Crystal & Case & Method & Remark & Result \\
\hline
Si-Ge bond oxidation in an aqueous medium with H$_{2}$O$_{2}$ as the oxidizing agent (SiGe represented by a Si(OH)F$_{2}$-GeH$_{3}$ cluster) & explicit solvation by 3 extra waters, 1 molar etchant, oxidation in more than one elementary step & PBE0-D3(BJ)/SMD//B3LYP-D4 & this method missed its lab check; in ωB97M-V/SMD it lies below a neighboring minimum, so is no barrier from that side & Gibbs energy of the first transition state relative to the separated reactants (Si-O forms and H transfer, 25 °C) 40.1 kJ/mol \\
the aqueous oxidation of the Ge-Ge bond of Ge(OGeH3)(GeH3)2-GeH3 (a cluster model of germanium under its native oxide) by HO2⁻ & 3 further explicit waters, etchant at 1 mol/L, multistep oxidation & r2SCAN-D4/SMD//B3LYP-D4 & this method missed its lab check; no saddle was found, so a constrained structure stands in for it & Gibbs energy of the first transition state relative to the separated reactants (Ge-O forms, 25 °C) 25.7 kJ/mol \\
reaction in which HO$_{2}$⁻ in water oxidizes the silicon–silicon bond of the Si model cluster Si(SiH$_{3}$)F$_{2}$-SiH$_{3}$ & explicit solvation by 4 extra waters, 1 molar etchant, oxidation in more than one elementary step & LC-ωPBE-D3(BJ)/SMD//B3LYP-D4 & this method missed its lab check; no saddle was found, so a constrained structure stands in for it; in ωB97M-V/SMD it lies below a neighboring minimum, so is no barrier from that side & Gibbs energy of the first transition state relative to the separated reactants (Si-O forms, 25 °C) 19.8 kJ/mol \\
Si–H bond scission by F⁻(aq) in the silicon model cluster SiH(SiH$_{3}$)$_{2}$–H & no explicit water beyond the model, etchant concentration 1 mol·L⁻¹, associative mechanism & PBE0-D3(BJ)/SMD//B3LYP-D4 & this method missed its lab check; no saddle was found, so a constrained structure stands in for it; with so few waters the separated reactants lie too high, so the etchant seems too reactive & Gibbs energy of the first transition state relative to the separated reactants (Si-F forms, 25 °C) 7.6 kJ/mol \\
aqueous Ge–N bond cleavage by HF and H$_{3}$O⁺ in the GeF$_{3}$-NHGe(OH)$_{3}$ cluster model of an oxidized germanium nitride surface & associative route in 1 M pre-associated etchant with 3 extra explicit solvent waters & PBE0-D3(BJ)/SMD//B3LYP-D4 & this method missed its lab check; in ωB97M-V/SMD it lies below a neighboring minimum, so is no barrier from that side & Gibbs energy of the first transition state relative to the separated reactants (Ge-O forms, 25 °C) 25.7 kJ/mol \\
the aqueous cleavage of the Si-O bond of Si(OH)3-OAl(OH)3⁻ (a cluster model of a silicate of Al) by water (helped by H3PO4) & 3 further explicit waters, etchant at 1 mol/L, associative path & ωB97M-V/SMD//B3LYP-D4 & this method missed its lab check; in ωB97M-V/SMD it lies below a neighboring minimum, so is no barrier from that side; includes the metal's uptake of water; the metal may hold too few waters; forms with a further bridge, which can be much lower, were left out & Gibbs energy of the first transition state relative to the separated reactants (Si-O forms and H transfer, 25 °C) 53.7 kJ/mol; Gibbs energy of the second transition state relative to the separated reactants (H transfer, 25 °C) 48.3 kJ/mol \\
HF attack on a SiF$_{3}$-OSiH$_{3}$ cluster representing SiO$_{2}$ with Si–O bond rupture in aqueous medium & 4 additional explicit water molecules, 1 M etchant, associative mechanism & ωB97M-V/SMD//B3LYP-D4 & this method missed its lab check; no saddle was found, so a constrained structure stands in for it & Gibbs energy of the first transition state relative to the separated reactants (Si-F forms and H transfer, 25 °C) 25.5 kJ/mol \\
Sn(OH)$_{3}$-NHSn(OH)$_{3}$ + H$_{2}$O$_{2}$ reaction (aq, Sn–N cleavage, O–O retained, cluster model of oxidized Sn nitride surface) & microsolvated by 3 extra waters, 1 mol/L etchant, metal binds the entering ligand first & PBE0-D3(BJ)/SMD//B3LYP-D4 & this method missed its lab check; includes the metal's uptake of water; the metal may hold too few waters; forms with a further bridge, which can be much lower, were left out & Gibbs energy of the first transition state relative to the separated reactants (Sn-O forms and H transfer, 25 °C) -61.7 kJ/mol; Gibbs energy of the second transition state relative to the separated reactants (Sn-N breaks and H transfer, 25 °C) -22.6 kJ/mol; Gibbs energy of the product complex relative to the separated reactants (25 °C) -94.0 kJ/mol \\
the aqueous cleavage of the Ge-Si bond of GeH2(SiH3)-SiH3 (a cluster model of SiGe) by water & 4 further explicit waters, in pure water, direct path with no adduct & LC-ωPBE-D3(BJ)/SMD//B3LYP-D4 & this method missed its lab check; a structure keeps a stray imaginary mode & Gibbs energy of the first transition state relative to the separated reactants (2 Ge-O bonds form and Ge-Si breaks, 25 °C) 209.0 kJ/mol \\
Ge-Si bond oxidation in an aqueous medium with H$_{2}$O$_{2}$ as the oxidizing agent (SiGe represented by a Ge(SiH$_{3}$)(OH)$_{2}$-SiH$_{3}$ cluster) & explicit solvation by 6 extra waters, 1 molar etchant, oxidation in more than one elementary step & ωB97M-V/SMD//B3LYP-D4 & this method missed its lab check; in ωB97M-V/SMD it lies below a neighboring minimum, so is no barrier from that side & Gibbs energy of the first transition state relative to the separated reactants (Si-O forms and 2 H transfers, 25 °C) 76.6 kJ/mol; Gibbs energy of the second transition state relative to the separated reactants (H transfer, 25 °C) 78.2 kJ/mol \\
the aqueous oxidation of the Si-Si bond of SiF3-SiH3 (a cluster model of silicon) by H2SO5 & 3 further explicit waters, etchant at 1 mol/L, its parts already together, multistep oxidation & ωB97M-V/SMD//B3LYP-D4 & this method missed its lab check; in ωB97M-V/SMD it lies below a neighboring minimum, so is no barrier from that side & Gibbs energy of the first transition state relative to the separated reactants (Si-O forms and H transfer, 25 °C) 58.7 kJ/mol \\
HF-mediated aqueous Si-O bond scission in Si(CH$_{2}$Cl)(CH$_{3}$)$_{2}$-OSiH$_{3}$, modelling a silylated oxide or a low-k film & 3 additional explicit water molecules, 1 M etchant, associative mechanism & r2SCAN-D4/SMD//B3LYP-D4 & this method missed its lab check; in ωB97M-V/SMD it lies below a neighboring minimum, so is no barrier from that side & Gibbs energy of the first transition state relative to the separated reactants (Si-F forms and 2 H transfers, 25 °C) 92.2 kJ/mol; Gibbs energy of the second transition state relative to the separated reactants (Si-O breaks and 2 H transfers, 25 °C) 88.2 kJ/mol \\
the aqueous cleavage of the Ge-Si bond of Ge(OH)F2-SiH3 (a cluster model of SiGe) by F⁻ & 3 further explicit waters, etchant at 1 mol/L, associative path & PBE0-D3(BJ)/SMD//B3LYP-D4 & this method missed its lab check; no saddle was found, so a constrained structure stands in for it & Gibbs energy of the first transition state relative to the separated reactants (Ge-F forms, 25 °C) 22.9 kJ/mol \\
aqueous cleavage of the Ge-Ge bond of GeH2-Ge on an edge of a ten-atom cage cut from germanium and capped with H, as on a (100) face (a cluster model of germanium) by HF2⁻ & 3 more waters included explicitly, 1 mol dm⁻³ etchant, proceeds directly with no adduct & LC-ωPBE-D3(BJ)/SMD//B3LYP-D4 & this method missed its lab check; no saddle was found, so a constrained structure stands in for it & Gibbs energy of the first transition state relative to the separated reactants (Ge-F forms, Ge-Ge breaks and 2 H transfers, 25 °C) 172.9 kJ/mol \\
the aqueous cleavage of the Si-O bond of Si(OH)3-OH by water (helped by NH4⁺) & 3 further explicit waters, etchant at 1 mol/L, associative path & ωB97M-V/C-PCM//B3LYP-D4 & this method missed its lab check; in ωB97M-V/SMD it lies below a neighboring minimum, so is no barrier from that side & Gibbs energy of the first transition state relative to the separated reactants (Si-O forms and H transfer, 25 °C) 97.1 kJ/mol; Gibbs energy of the second transition state relative to the separated reactants (Si-O breaks and H transfer, 25 °C) 95.9 kJ/mol \\
F⁻-induced Si–O bond scission in the SiO$_{2}$ model cluster SiF$_{3}$-OSiH$_{3}$ in water & no explicit water beyond the model, etchant concentration 1 mol·L⁻¹, associative mechanism & r2SCAN-D4/SMD//B3LYP-D4 & this method missed its lab check; the vibrations don't confirm a saddle; with so few waters the separated reactants lie too high, so the etchant seems too reactive & Gibbs energy of the first transition state relative to the separated reactants (Si-F forms, 25 °C) 15.0 kJ/mol \\
aqueous-phase ClO⁻ oxidation of the Si-H bond, with Si(OSiH$_{3}$)$_{2}$(SiH$_{3}$)-H as a cluster model of the native oxide of silicon & explicit solvation by 3 extra waters, 1 molar etchant, oxidation in more than one elementary step & PBE0-D3(BJ)/SMD//B3LYP-D4 & this method missed its lab check; no saddle was found, so a constrained structure stands in for it; in ωB97M-V/SMD it lies below a neighboring minimum, so is no barrier from that side & Gibbs energy of the first transition state relative to the separated reactants (Si-O forms, 25 °C) 35.5 kJ/mol \\
Si–N bond cleavage in the silicon nitride cluster model Si(NH$_{2}$)$_{2}$(OH)-N(SiH$_{3}$)$_{2}$ by HF with H$_{3}$PO$_{4}$ in aqueous solution & associative route in 1 M pre-associated etchant with 3 extra explicit solvent waters & ωB97M-V/SMD//B3LYP-D4 & this method missed its lab check; in ωB97M-V/SMD it lies below a neighboring minimum, so is no barrier from that side & Gibbs energy of the first transition state relative to the separated reactants (Si-O forms, 25 °C) 0.5 kJ/mol \\
aqueous-phase HF plus H$_{3}$O⁺ step cleaving the Ge-Ge bond of GeH(GeH$_{3}$)$_{2}$-GeH$_{3}$ (cluster representation of germanium) & 3 extra explicit water molecules, etchant 1 M with components pre-complexed, dissociative route & r2SCAN-D4/SMD//B3LYP-D4 & this method missed its lab check & Gibbs energy of the first transition state relative to the separated reactants (Ge-Ge breaks and 2 H transfers, 25 °C) 165.1 kJ/mol; Gibbs energy of the intermediate relative to the separated reactants (with the bond broken and nothing in its place, 25 °C) 132.0 kJ/mol; Gibbs energy of the product complex relative to the separated reactants (25 °C) 43.0 kJ/mol \\
HCl attack on a Sc(OH)$_{2}$(H$_{2}$O)-NHSc(OH)$_{2}$(H$_{2}$O) cluster representing ScN with Sc–N bond rupture in aqueous medium & 1 M pre-complexed etchant, +3 explicit H2O, new metal-ligand bond forms first & r2SCAN-D4/SMD//B3LYP-D4 & this method missed its lab check; includes the metal's uptake of water; the metal may hold too few waters; forms with a further bridge, which can be much lower, were left out & Gibbs energy of the first transition state relative to the separated reactants (Sc-Cl forms, 25 °C) -81.4 kJ/mol; Gibbs energy of the product complex relative to the separated reactants (25 °C) -176.3 kJ/mol \\
Y-O bond scission in Y(OH)$_{2}$(H$_{2}$O)-OSi(OH)$_{3}$ (Y silicate cluster model) by H$_{2}$O$_{2}$ in water without O-O bond cleavage & microsolvated by 3 extra waters, 1 mol/L etchant, metal binds the entering ligand first & ωB97M-V/SMD//B3LYP-D4 & this method missed its lab check; includes the metal's uptake of water; the metal may hold too few waters; forms with a further bridge, which can be much lower, were left out & Gibbs energy of the first transition state relative to the separated reactants (Y-O forms and H transfer, 25 °C) -35.3 kJ/mol; Gibbs energy of the intermediate relative to the separated reactants (with the bond whole and a new group other than water on the metal, 25 °C) -61.0 kJ/mol; Gibbs energy of the second transition state relative to the separated reactants (Y-O breaks, 25 °C) -26.1 kJ/mol; Gibbs energy of the product complex relative to the separated reactants (25 °C) -37.9 kJ/mol \\
aqueous cleavage of the Si-Si bond of SiF2-Si on an edge of a ten-atom cage cut from silicon and capped with H, as on a (100) face (a cluster model of silicon) by acid hydrolysis with H3O⁺ & 3 additional explicit water molecules, 1 M etchant, associative mechanism & ωB97M-V/C-PCM//B3LYP-D4 & this method missed its lab check; no saddle was found, so a constrained structure stands in for it; probably too high, as the hydronium must stay beside the bond & Gibbs energy of the first transition state relative to the separated reactants (Si-O forms, 25 °C) 87.6 kJ/mol; Gibbs energy of the third transition state relative to the separated reactants (Si-Si breaks, 25 °C) 164.9 kJ/mol \\
aqueous-phase oxidation of GeH(SiH$_{3}$)F-SiH$_{3}$ (a cluster representing SiGe) at the Ge-Si bond by the HO$_{2}$⁻ ion & explicit solvation by 3 extra waters, 1 molar etchant, oxidation in more than one elementary step & r2SCAN-D4/SMD//B3LYP-D4 & this method missed its lab check; no saddle was found, so a constrained structure stands in for it & Gibbs energy of the first transition state relative to the separated reactants (25 °C) 22.2 kJ/mol \\
Si-H bond cleavage in Si(SiH$_{3}$)$_{3}$-H (Si cluster model) by aqueous HF & 4 additional explicit water molecules, 1 M etchant, associative mechanism & PBE0-D3(BJ)/SMD//B3LYP-D4 & this method missed its lab check; the vibrations don't confirm a saddle & Gibbs energy of the first transition state relative to the separated reactants (Si-F forms and 2 H transfers, 25 °C) 89.0 kJ/mol \\